Calculated properties

Compound	Space group	Case	Functional	Calculated energy gap including spin-orbit interaction [eV]	Calculated direct band gap [eV]
SnTe0.1S0.9	No. 62	random substitutional alloy	HSE06 hybrid DFT	1.13	1.45